Calculated properties

At the PBE level, ordered Ge0.4Si0.6 [R3m] (+1.2% shear strain between [11-20] and [0001]) shows an E(ε) − E(0) of 0.506 meV atom⁻¹ and a tangential stress of 0.625 GPa.
According to PET-OMat-S (machine-learned potential), gadolinium scandium oxide [Pnma] (+3% uniaxial strain along [100], other dimensions held) has an E(ε) − E(0) of 10.18 meV atom⁻¹ and a uniaxial stress (tension positive) of 8.323 GPa.
At the GFN1-xTB (tight binding) level, WMo2S6 [Cm] (-0.75% uniaxial strain along [010]) shows an E(ε) − E(0) of 0.476 meV atom⁻¹ and a uniaxial stress (tension positive) of -1.204 GPa.
At the MEAM (force field) level, MnFeCo2 [Imm2] (+1.2% biaxial strain in the (001) plane) shows an E(ε) − E(0) of 3.426 meV atom⁻¹ and an average in-plane stress (tensile positive) of 3.883 GPa.
At the GFN1-xTB (tight binding) level, a 2D form of boron nitride (+2.4% biaxial strain in its plane) shows an E(ε) − E(0) of 33.40 meV atom⁻¹ and an average in-plane stress (tensile positive) of 7.746 N/m.
At the PBE level, NaSr3BiO6 [R-3c] (-1.2% uniaxial strain along [1-100]) shows an E(ε) − E(0) of 0.752 meV atom⁻¹ and a uniaxial stress (tension positive) of -1.126 GPa.
According to PET-OMAD-S (machine-learned potential), Ca3AsSb [Pmm2] (+2% biaxial strain in the (001) plane, other dimensions held) has an E(ε) − E(0) of 6.387 meV atom⁻¹ and an average in-plane stress (tensile positive) of 1.410 GPa.
At the Stillinger-Weber (force field) level, ordered Hg0.25Zn0.75S0.5Se0.5 [Cm] (-1.5% uniaxial strain along [100]) shows an E(ε) − E(0) of 1.344 meV atom⁻¹ and a uniaxial stress (tension positive) of -1.272 GPa.
At the PET-MAD-S 1.6 (machine-learned potential) level, HfTi3Si8 [C222] (+2% biaxial strain in the (001) plane) shows an E(ε) − E(0) of 10.52 meV atom⁻¹ and an average in-plane stress (tensile positive) of 5.603 GPa.
At the PET-OMAD-S (machine-learned potential) level, ScInGaAlO6 [R3] (-3% biaxial strain in the (0001) plane) shows an E(ε) − E(0) of 25.67 meV atom⁻¹ and an average in-plane stress (tensile positive) of -13.59 GPa.
At the MACE-MPA-0 (machine-learned potential) level, Ti3VO8 [Cm] (+1% biaxial strain in the (001) plane) shows an E(ε) − E(0) of 1.441 meV atom⁻¹ and an average in-plane stress (tensile positive) of 1.962 GPa.
According to PBE+D4, w-aluminium nitride (+2.4% biaxial strain in the (0001) plane) has an E(ε) − E(0) of 16.01 meV atom⁻¹ and an average in-plane stress (tensile positive) of 10.06 GPa.